Calculations on a single molybdenum adatom on W(110) whose surface layer is a quarter Ge with r2SCAN+rVV10 (remark: the adatom is metastable, as it's lower once it enters or rearranges the surface; the added element's arrangement is assumed) yield an energy change on exchange with a top-layer atom of -2.040 eV.
With PBEsol, we obtain for a single Co adatom on Mo(100) (remark: functionals disagree on its spin) an energy change on exchange with a top-layer atom of -0.037 eV.
With PBEsol, we obtain for a Mo monomer on Rh(110) (remark: the adatom is metastable, as it's lower once it enters or rearranges the surface) an energy change on exchange with a top-layer atom of -0.697 eV.
With RPBE, we obtain for an isolated Co adatom on Co(0001) with in-surface In at a concentration of 1/4 ML (remark: the adatom is metastable, as it's lower once it enters or rearranges the surface; the added element's arrangement is assumed) an energy change on exchange with a top-layer atom of -0.864 eV.
With r2SCAN+rVV10, we obtain for a single W adatom on Cu(100) with In in a quarter of its top layer (remark: the adatom is metastable, as it's lower once it enters or rearranges the surface; functionals disagree on its spin; the added element's arrangement is assumed) an energy change on exchange with a top-layer atom of -1.683 eV.
With r2SCAN+rVV10, we obtain for a single cobalt adatom on Ta(110) whose surface layer is a quarter Sn (remark: functionals disagree on its spin; the added element's arrangement is assumed) an energy change on exchange with a top-layer atom of -0.718 eV.
Calculations on an isolated Ir adatom on Ir(111) with in-surface Zn at a concentration of 1/4 ML with r2SCAN+rVV10 (remark: the added element's arrangement is assumed) yield an energy change on exchange with a top-layer atom of -2.068 eV.